Calculations on NbMn2Ba3O9 (space group C2/m) with r2SCAN+U shifted to the HSE06 gap yield a direct absorption at 589 nm of 27 per μm.
With r2SCAN shifted to the HSE06 gap, we obtain for Cu3KRb4F12 (space group I4/mmm) a direct absorption at 589 nm of 30 per μm.
Calculations on URb2S4 (space group I4/mmm) with r2SCAN+rVV10 shifted to the HSE06 gap yield a direct absorption at 589 nm of 23 per μm.
Calculations on TiPt2S6 (space group C2/m) with r2SCAN+rVV10 shifted to the HSE06 gap yield a direct absorption at 589 nm of 20 per μm.
Calculations on MnAg2RbCl8 (space group P-1) with r2SCAN+U+rVV10 shifted to the HSE06 gap yield a direct absorption at 589 nm of 3.3 per μm.
With r2SCAN+rVV10 shifted to the HSE06 gap, we obtain for TcCl3 (space group R-3m) a direct absorption at 589 nm of 2.1 per μm and an efficiency of an ideal solar cell 0.5 μm thick by direct absorption of 24.5 %.
With r2SCAN+rVV10 shifted to the HSE06 gap, we obtain for NpCsSe2 (space group P6_3/mmc) a direct absorption at 589 nm of 12 per μm.
Calculations on MgNi4O9 (space group P2/c) with r2SCAN+U shifted to the HSE06 gap yield a direct absorption at 589 nm of 34 per μm.
With r2SCAN+rVV10 shifted to the HSE06 gap, we obtain for NiLuRbS3 (space group P2_1/m) a direct absorption at 589 nm of 5.3 per μm.
Calculations on MoSrO3 (space group Ibam) with r2SCAN+U shifted to the HSE06 gap yield a direct absorption at 589 nm of 26 per μm.
With r2SCAN+rVV10 shifted to the HSE06 gap, we obtain for TiK2P2 (space group Ibam) a direct absorption at 589 nm of 7.5 per μm.
With r2SCAN+rVV10 shifted to the HSE06 gap, we obtain for TlPCl3 (space group P-1) a direct absorption at 589 nm of 11 per μm.
With r2SCAN+rVV10 shifted to the HSE06 gap, we obtain for C24H12B2N4O4 (space group P-1) a direct absorption at 589 nm of 24 per μm.
With r2SCAN shifted to the HSE06 gap, we obtain for Cr2SeS2 (space group Immm) a direct absorption at 589 nm of 16 per μm.
With r2SCAN+rVV10 shifted to the HSE06 gap, we obtain for HgIn2PaBr6 (space group C2) a direct absorption at 589 nm of 16 per μm.
Calculations on Pu3Cs4Si4O17 (space group C2/m) with r2SCAN shifted to the HSE06 gap yield a direct absorption at 589 nm of 4.6 per μm.
Calculations on ZnK3RbSb2 (space group P6_3/mmc) with r2SCAN+rVV10 shifted to the HSE06 gap yield a direct absorption at 589 nm of 5.2 per μm.
With r2SCAN+rVV10 shifted to the HSE06 gap, we obtain for OsCsOBr4 (space group C2/m) a direct absorption at 589 nm of 16 per μm.
Calculations on Cu3(P2O7)2 (space group P-1) with r2SCAN shifted to the HSE06 gap yield a direct absorption at 589 nm of 37 per μm.
With r2SCAN+rVV10 shifted to the HSE06 gap, we obtain for Pr2GeBrCl (space group P3m1) (remark: 4f levels left out) a direct absorption at 589 nm of 33 per μm.
Calculations on HfNa2GeTe4 (space group P2/m) with r2SCAN+rVV10 shifted to the HSE06 gap yield a direct absorption at 589 nm of 51 per μm.
Calculations on SnSrTeSe (space group Pmm2) with r2SCAN+rVV10 shifted to the HSE06 gap yield a direct absorption at 589 nm of 40 per μm.
Calculations on C9H14Br5Cu2N (space group P-1) with r2SCAN+rVV10 shifted to the HSE06 gap yield a direct absorption at 589 nm of 8.4 per μm.
Calculations on C24H32N2O4 (space group P-1) with r2SCAN+rVV10 shifted to the HSE06 gap yield a direct absorption at 589 nm of 17 per μm.